Computed values

Pt3YP [I4mm, no. 107]; r²SCAN; average Y Bader charge 1.89 e; average Pt Bader charge -0.66 e; average P Bader charge 0.10 e
In2PbO5 [Cmcm, no. 63]; r²SCAN; number of electrons in occupied 6s states per Pb atom 0.9; VBM-referenced center of mass of the occupied Pb 6s partial DOS -6.85 eV; number of electrons in occupied 6p states per Pb atom 0.9; VBM-referenced center of mass of the occupied Pb 6p partial DOS -3.11 eV; number of electrons in occupied 5s states per In atom 0.5; VBM-referenced center of mass of the occupied In 5s partial DOS -4.55 eV
AlCo4Sc5 [P4/mmm, no. 123]; r²SCAN; theoretical bandgap 0.00 eV
AlMnLi2S4 [P2/m, no. 10]; r²SCAN; nearest-neighbour bond length d(Mn–S) 2.39 Å; nearest-neighbour bond length d(Al–S) 2.40 Å; nearest-neighbour bond length d(Li–S) 2.55 Å
GaRu4Hf3 [R-3m, no. 166]; r²SCAN; shear modulus of elasticity 96.5 GPa; Young's modulus 251 GPa; negative ratio of transverse to axial strain 0.30; density 13.1 g/cm3; bulk modulus 212 GPa; universal elastic anisotropy index 0.09
SrLaAgTe3 [Cmcm]; r2SCAN+rVV10; V/N 32.7 Å³ per atom
SmOBr [P4/nmm, no. 129]; r2SCAN+rVV10; absolute value of the nuclear quadrupole coupling constant of bromine 46.4 MHz; frequency of the uppermost Br NQR line 23.2 MHz
Zr2Ag [Cmcm]; r²SCAN; ratio of absorption cross-section to particle volume for a small sphere suspended in water at wavelengths of 400 to 700 nm 15 μm²/μm³; ratio of absorption cross-section to particle volume for a small sphere suspended in water at wavelengths of 700 to 1350 nm 4.3 μm²/μm³
PtCaGeSi [Cmcm, no. 63]; r²SCAN; ratio of absorption cross-section to particle volume for a small sphere suspended in water at wavelengths of 400 to 700 nm 20 μm²/μm³; ratio of absorption cross-section to particle volume for a small sphere suspended in water at wavelengths of 700 to 1350 nm 9.1 μm²/μm³
SnInZn2Rh4 [P4/mmm, no. 123]; r²SCAN; free-carrier plasma frequency 4.79 eV; Fermi velocity v_F (rms) 9.11 ×10⁵ m/s; ρ_0 × λ 21.4 ×10⁻¹⁶ Ω m²; smallest intraband plasma frequency 4.78 eV; largest principal value of ω_p 4.82 eV; product of resistivity and electron mean free path along the most favourable axis 21.1 ×10⁻¹⁶ Ω m²
InMgErS4 [Imma, no. 74]; r²SCAN; electron m* (∥ a) 0.20 m0; electron effective mass along c 0.23 m0; effective mass of electrons along the crystallographic b axis 0.25 m0
C15H14BrN3O4 [P21]; HSE; theoretical bandgap 3.35 eV
Rb3Cs2Cl5 [C2/m, no. 12]; r2SCAN+rVV10; valence-band hole effective mass at an angle of 16° to the reciprocal axis c* 2.9 m0; effective hole mass parallel to b 15 m0; hole effective mass at 16° from the a axis 15 m0
SnPtS4 [C2/m, no. 12]; r2SCAN+rVV10; m*_DOS,h 1.8 m0; effective density of states in the valence band at 300 K 6.3e+19 per cm³; energy offset between the first and second valence bands 0.22 eV
NbZnLaBaO6 [P1, no. 1]; r²SCAN; ∂E_g/∂p -5.2 meV/GPa; theoretical derivative of the band gap with respect to ln V 0.75 eV; theoretical rate of change of the minimum vertical gap with the natural logarithm of volume 0.37 eV; bulk modulus 144 GPa
KSr2PuBr8 [P2/m]; r2SCAN+rVV10; ΔE_f -2.13 eV atom⁻¹